Computed values

SrCa4Se5 in C2/m by r²SCAN and r²SCAN+rVV10 → ion-clamped dielectric constant 5.04, ε_ion 5.75, refractive index n 2.24, birefringence Δn 0.001, R (below Eg) 0.147, optical polarizability 36.5 Å³ per formula unit
Rh6Sn5B2 in P-62m by DFT (r2SCAN) → EPC constant λ 0.20, share of the total EPC constant due to the three lowest-frequency phonon branches 13 %, superconducting Tc 0.00 K, anisotropic superconducting transition temperature 0.00 K, phonon-enhanced Sommerfeld coefficient 9.3 mJ/(K² mol of formula units), density of states at the Fermi level for both spins 0.25 per eV per atom
2H-tungsten(IV) telluride, T = 600 K by r²SCAN+rVV10 → frequency below which phonons contribute 50% of κL 49 cm-1, frequency below which phonons contribute 90% of κL 86 cm-1
LiBiO2 in Ibam, holes by r²SCAN + SOC → 300 K Seebeck coefficient when doped to 1e+18 carriers per cubic centimeter 620 μV K⁻¹, 300 K Seebeck coefficient when doped to 1e+19 carriers per cubic centimeter 422 μV K⁻¹, 300 K Seebeck coefficient when doped to 1e+20 carriers per cubic centimeter 224 μV K⁻¹, 300 K Seebeck coefficient when doped to 1e+21 carriers per cubic centimeter 49 μV K⁻¹
samarium metaborate (SmB3O6) in C2/c, T = 300 K by DFT (r2SCAN) → lattice thermal conductivity along the a axis within a single 100 nm grain 5.2 W/mK, intragranular κ_lat along the b axis (grain size 100 nm) 2.2 W/mK, single-grain lattice thermal conductivity κl (c axis, 100 nm grain) 2.8 W/mK
corundum-type gallium sesquioxide by DFT (r2SCAN) → gallium phonon band centre 237 cm-1, oxygen phonon band centre 488 cm-1
Ca4Al6CrO16 in I-4 by DFT (r2SCAN) (remark: signs depend on the cell's orientation) → electro-optic coefficient r41 1.03 pm/V, electro-optic coefficient r63 0.64 pm/V, electro-optic coefficient r51 -0.41 pm/V, electro-optic coefficient r13 -0.37 pm/V
MgCdTeSe in R3m by r²SCAN and r²SCAN+rVV10 (remark: signs depend on the cell's orientation) → r33 (ionic) -0.41 pm/V, r22 (ionic) -0.37 pm/V, r13 (ionic) -0.43 pm/V, r51 (ionic) -0.25 pm/V
Hf3SnO8 in P2 by DFT (r2SCAN) → highest lattice vibrational frequency 774 cm-1, mean phonon frequency 361 cm-1, Debye temperature from the first moment of the phonon density of states 693 K, maximum phonon gap 0 cm-1, zero-point energy 67.2 meV atom⁻¹, constant-volume specific heat capacity at 298 K 0.291 kJ/(kg K)
CoW2Cl10 in Cc by r²SCAN+U+rVV10 and HSE06 → ion-clamped dielectric constant 5.30, ε_ion 2.10, refractive index n 2.30, birefringence Δn 0.925, R (below Eg) 0.156, optical polarizability 44.6 Å³ per formula unit
YPt2In in P63/mmc by DFT (r2SCAN) → intrinsic resistivity at 300 K 23.0 μΩ·cm
mazorite (tribasic barium phosphate), electrons by r²SCAN + SOC → maximum PF/τ at 300 K 12 ×10¹⁰ W/(m K² s), maximum PF/τ at 600 K 31 ×10¹⁰ W/(m K² s), maximum PF/τ at 900 K 49 ×10¹⁰ W/(m K² s)